| formula | space group | system | functional | E_form [eV] |
|---|---|---|---|---|
| fcc ruthenium | - | neutral lattice vacancy, 27-atom simulation cell, with respect to the elemental phases | DFT-r2SCAN | 2.52 |
| tetragonal MgVPBr | P4/mmm, #123 | neutral P vacancy defect, 32-atom simulation cell, with respect to the elemental phases | PET-OMat-S (machine-learned potential) | 2.22 |